DFT results

Compound  Symmetry  Case  Theory  Energy relative to the unstrained cell [meV/atom]  Uniaxial stress, positive in tension [GPa]
orthorhombic strontium tin sulfide Sr2SnS4  No. 40  uniaxial strain ε = +1% along [100]  r2SCAN  0.305  0.381
rhombohedral strontium platinum oxide Sr4PtO6  No. 167  uniaxial strain ε = +2% along [1-100]  PBEsol  1.987  2.303
tetragonal Mn-Co-Pt compound MnCo6Pt  No. 123  uniaxial strain ε = -2% along [110]  PET-OMat-S (machine-learned potential)  3.043  -2.990
infinite-layer CaCoO2  No. 123  uniaxial strain ε = -1% along [100]  rigid-ion Morse (force field)  0.737  -1.964